DFT results

## ordered HgS₀.₅Se₀.₅ (space group P3m1, no. 156)
MACE-MPA-0 (machine-learned potential) results
K0: 43 GPa

## Ga₆SbBi₅ (space group Pmm2, no. 25)
DFT (LDA) results
electronic DOS in a window of about ±0.4 eV centered on the Fermi energy: 0.101 states/eV per atom